Crystal	Symmetry	Case	Theory	Plasma energy of the free electrons [eV]
orthorhombic CaMgCu	Pnma	-	r²SCAN+rVV10, from the optical spectrum	4.69
orthorhombic PtCdSn	Pnma	-	r²SCAN, from the optical spectrum	4.88
triclinic HfTa<sub>15</sub>O<sub>35</sub>	P1	wavelength: 633, thickness: 10	r²SCAN, from the optical spectrum	3.60
tetragonal Ca<sub>2</sub>BrF<sub>2</sub>	I4/mmm	-	r²SCAN, from the optical spectrum	1.57
cubic MgPtIn<sub>2</sub>	Fm-3m	-	r²SCAN, from the optical spectrum	6.03
trigonal Sc<sub>2</sub>NF<sub>2</sub>	P-3m1	-	r²SCAN+rVV10, from the optical spectrum	4.04
orthorhombic titanium sesquioxide (Ti<sub>2</sub>O<sub>3</sub>)	Immm	-	r²SCAN+rVV10, from the optical spectrum	4.41
rhombohedral Sr<sub>2</sub>NiCu<sub>3</sub>Ga<sub>2</sub>	R3m	wavelength: 633, thickness: 10	r²SCAN+rVV10, from the optical spectrum	5.54